Calculated properties

Formula & Case & Functional & Remark & Defect-induced initial-state ΔE$_{B}$(N 1s) for one atom at a distance of 2.7 Å from the defect center [eV] & Defect-induced O 1s core-level binding energy shift (initial-state approximation, mean of 2 atoms at 2.8 Å from the defect centre) [eV] & Defect-induced initial-state ΔE$_{B}$(N 1s) for one atom at a distance of 2.8 Å from the defect center [eV] & Defect-induced initial-state ΔE$_{B}$(Ti 2p) for one atom at a distance of 2.9 Å from the defect center [eV] & Defect-induced initial-state ΔE$_{B}$(O 1s) for one atom at a distance of 3.0 Å from the defect center [eV] & Defect-induced initial-state ΔE$_{B}$(O 1s) for one atom at a distance of 3.4 Å from the defect center [eV] \\
\hline
monoclinic ZrO2(010) between TiN(001) electrodes with 5.5 more O per nm² & F on O's site (2.0 Å into the monoclinic ZrO2(010) from the electrode's outer plane; nearest its centre are F at 0.0 Å, Ti at 2.1 Å and Zr at 2.1 Å) in a stack & PBEsol on r2SCAN geometries & atoms' shifts narrowly missed their lab check; one small model of the interface & -0.01 & 0.06 & 0.05 & -0.02 & 0.04 & 0.01 \\